DFT results

When tetragonal Ag2CuAl (I-4m2) is calculated with rVV10, the ΔEf is -0.03 eV atom⁻¹.
When cubic RuRh (Pm-3m) is calculated with DFT (PBEsol), the ΔEf is 0.56 eV atom⁻¹.